amorphous SiO2 with 4.1 OH groups/nm², Zr atom (in C2H6NZr; bonded to N, and to 4 O of the surface) of the adsorbed product of the step O-H* + (O)2Zr(NMe2)2* → (O)3Zr(NMe2)* + HNMe2 (earlier: Zr(NMe2)4 binds at O-H and loses NMe2 as HNMe2, then the grafted group loses NMe2 as HNMe2 to another O-H), adsorbate coverage of 0.69 per nm² by HSE06 ΔSCF on r²SCAN+rVV10 geometries (remark: its lab check passed, but had no case like this; one small patch, and a learned potential made the glass; the surface is metastable, as it has a lower form; its calibration, in a metal, may not carry over; the product may have lower forms; less sure for a transition metal in a compound) → Zr 3d5/2 core ionization energy (relative to the vacuum level of the surface with no adsorbate, calibrated using one experimental peak) 187.78 eV
monoclinic ZrO2(-111) hydroxylated to 4.5 bridged OH groups/nm², surface Zr atom (bonded to 6 O, and to F of the adsorbate; 1.6 Å below the adsorbate-free surface's top heavy atom; one of 2 alike) beside intact adsorbed HfF4, adsorbate coverage of 0.75 per nm² by r²SCAN ΔSCF on r²SCAN+rVV10 geometries (remark: its lab check passed, but had no case like this; its calibration, in a metal, may not carry over; a bond of the surface opens; less sure for a transition metal in a compound) → Zr 3d5/2 core ionization energy (relative to the vacuum level of the surface with no adsorbate, calibrated using one experimental peak) 186.20 eV
p(2×1)-O/Mo(110) (0.5 ML, threefold hollow), Zr atom (in C9H24N3Zr; bonded to 3 N, H and C, and to 2 O of the surface) of reacted Zr(NEtMe)4 (split into C9H24N3Zr (on Mo and O) and C3H8N (on Mo)), adsorbate coverage of 0.55 per nm² by RPBE ΔSCF on r²SCAN+rVV10 geometries (remark: its lab check passed, but had no case like this; its calibration, in a metal, may not carry over; other products may be lower; less sure for a transition metal in a compound) → binding energy of the Zr 3d5/2 photoemission line (zero at the Fermi level, calibrated using one measured line) 180.42 eV
hydroxylated (-111) surface of monoclinic HfO2 with 2.3 terminal and 2.3 bridging OH groups per nm², Zr atom (in C4H12N2Zr; bonded to 2 N, and to 4 O of the surface) of the adsorbed product of the step O-H* + O-Zr(NMe2)3* → (O)2Zr(NMe2)2* + HNMe2 (earlier: Zr(NMe2)4 binds at O-H and loses NMe2 as HNMe2), adsorbate coverage of 0.76 per nm² by HSE06 ΔSCF on r²SCAN+rVV10 geometries (remark: its lab check passed, but had no case like this; its calibration, in a metal, may not carry over; the product may have lower forms; less sure for a transition metal in a compound) → Zr 3d5/2 core ionization energy (relative to the vacuum level of the surface with no adsorbate, calibrated using one experimental peak) 185.54 eV
hydroxylated anatase TiO2(001) surface (4.7 terminal OH/nm²), Zr atom (in Cl3Zr; bonded to 3 Cl, and to 2 O of the surface) of the adsorbed product of the step O-H* + ZrCl4 → O-ZrCl3* + HCl, adsorbate coverage of 0.78 per nm² by HSE06 ΔSCF on r²SCAN+rVV10 geometries (remark: its lab check passed, but had no case like this; the real surface's full reconstruction is left out; its calibration, in a metal, may not carry over; the product may have lower forms; less sure for a transition metal in a compound) → Zr 3d5/2 core ionization energy (relative to the vacuum level of the surface with no adsorbate, calibrated using one experimental peak) 187.71 eV
Si0.5Ge0.5(100) surface with OH bound to the Si atom and H to the Ge atom of each dimer, on alternating sides of the row, Zr atom (in C8H25N4Zr; bonded to 4 N, and to O of the surface) of reacted Zr(NMe2)4 (turned into C8H25N4Zr (with H from the slab, on O)), adsorbate coverage of 0.82 per nm² by r²SCAN ΔSCF on r²SCAN+rVV10 geometries (remark: its lab check passed, but had no case like this; one random arrangement of the alloy; its calibration, in a metal, may not carry over; other products may be lower; less sure, as electrons probably drifted into a level that the hole pulls down; less sure for a transition metal in a compound) → Zr 3d5/2 core ionization energy (relative to the vacuum level of the surface with no adsorbate, calibrated using one experimental peak) 184.92 eV
amorphous Al2O3 with 7.2 OH groups/nm², Zr atom (in C8H25N4Zr; bonded to 4 N, and to 2 O of the surface) of reacted Zr(NMe2)4 (turned into C8H25N4Zr (with H from the slab, on O)), adsorbate coverage of 0.45 per nm² by PBEsol ΔSCF on r²SCAN+rVV10 geometries (remark: its lab check passed, but had no case like this; one small patch, and a learned potential made the glass; the surface is metastable, as it has a lower form; its calibration, in a metal, may not carry over; other products may be lower; less sure for a transition metal in a compound) → Zr 3d5/2 core ionization energy (relative to the vacuum level of the surface with no adsorbate, calibrated using one experimental peak) 185.03 eV